DFT results

Within rev-vdW-DF2, an ordered monolayer of the thiol C8H18S (R-SH → RS* + ½ H2, R = octyl) on clean Cu(100) (5.26 molecules per nm², 2 per cell) (remark: this kind of calculation missed its lab check; without the metal adatoms that real thiolates bind; such tilts were far too large) is found to have an avg. tail tilt vs. surface normal of 30.5 °.